| Compound | Symmetry | Theory | Formation energy [eV/atom] |
|---|---|---|---|
| hexagonal Na2Zn9Al8 | P6_3/mmc, #194 | r²SCAN | 0.0 |
| Ta2AlC MAX phase | - | r²SCAN | -0.6 |
| Ge2SbTe4 | R-3m | rev-vdW-DF2 | -0.1 |
| KBaPrTeS2 | Cmcm | r²SCAN+rVV10 | -2.0 |